Ca-doped polar orthorhombic Hf$_{0.5}$Zr$_{0.5}$O$_{2}$ (Pca2₁) with Ca on 3.12% of cation sites and charge-compensating vacancies on 1.56% of O sites ((001) film at +3% biaxial strain, one quasi-random Zr16Hf15CaO63 cell, uniform polarization reversal with oxygen crossing the cation planes, through Pbcm) was studied in r2SCAN+rVV10, where its mean anion displacement relative to the cations equals 0.761 Å and its average effective charge carried by an anion during switching equals -2.09 e.

Within r2SCAN+rVV10, the reaction 1/2 H2(g) → H(surface) on clean Ni(110) surface after uptake of 11.8 H atoms/nm² (0.68 nm² cell) (remark: this method missed its lab check; its electronic state is in doubt) is found to have a mean reaction energy between zero coverage and this coverage of -0.51 eV and an average reaction energy from 8.8 per nm² to this coverage of -0.52 eV.

Within ωB97M-V//ωB97X-D3(BJ), the Zn(O$_{2}$CH) + Cl channel of gas-phase ZnCl(O$_{2}$CH) dissociation (remark: not checked against measurements) is found to have a bond dissociation energy D_0 of 4.41 eV.

Within r2SCAN + transition-state theory, V_O in a-InGaZnO$_{4}$ (cooling rate 3 K/ps) (168-atom sample no. 2) (remark: a learned potential made the glass; not checked against measurements; corrected for the glass's own relaxation) is found to have a lg(D / cm² s⁻¹) at 100 °C for q = +2 of -18.0, a lg(D / cm² s⁻¹) at 200 °C for q = +2 of -14.2, a lg(D / cm² s⁻¹) at 300 °C for q = +2 of -11.8 and a lg(D / cm² s⁻¹) at 400 °C for q = +2 of -10.0.

Within PBE0-D3(BJ)//ωB97X-D3(BJ), gaseous LaBr (name: lanthanum monobromide) (remark: not checked against measurements; a ground state's spin is unsure) is found to have an adiabatic ionization energy (AIE) of 5.66 eV, an E(neutral) − E(anion) with both at the neutral equilibrium geometry of 0.91 eV and an electron affinity (adiabatic) of 0.97 eV.

Within r2SCAN with spin–orbit coupling + Boltzmann transport with a constant mean free path, BaCu8As4 in I4/m (r2SCAN structure) (remark: the same calculation in r2SCAN missed its lab check; so anisotropic that a polycrystal's value can lie far from the mean) is found to have a n$_{H}$(295 K) from the magnitude of the mean Hall coefficient of 1.49 ×10²² cm⁻³ and a Hall mobility at 295 K divided by the mean free path in nm of 1.82 cm²/(V s).

Ge-doped m-Hf$_{0.5}$Zr$_{0.5}$O$_{2}$ (space group P21/c), 6.25 cat.% Ge, with uncompensated O vacancies at 3.12% of O sites (stress-free, one quasi-random Hf15Zr15Ge2O62 cell) was studied in r2SCAN+rVV10 (remark: not checked against measurements), where its ⟨ε^S⟩, static relative permittivity equals 19.0, its ε$_{∞}$ (mean) equals 4.84, its ε$_{min}$^S (static, smallest principal value) equals 16.4, its second-largest principal static permittivity at constant strain equals 19.7 and its largest principal static dielectric constant at fixed strain equals 21.1.

A C atom (in C6H10; bonded to 2 H and 2 C; one of 2 alike) of reacted 3-hexyne (inserted into a surface Si-Si bond) on H-covered Si(100)-p(2×1) with all dimers doubly occupied (one H per dimer Si) (coverage 0.85 per nm²) was studied in r2SCAN ΔSCF on r2SCAN+rVV10 geometries (remark: not checked against measurements; other products may be lower), where its core-level C 1s binding-energy shift (relative to C bonded to 2 H and 2 C in gaseous hexyne) equals -1.78 eV, its initial-state part of the C 1s shift (relative to C bonded to 2 H and 2 C in gaseous hexyne) equals 0.02 eV and its final-state (screening) part of the C 1s shift (relative to C bonded to 2 H and 2 C in gaseous hexyne) equals -1.80 eV.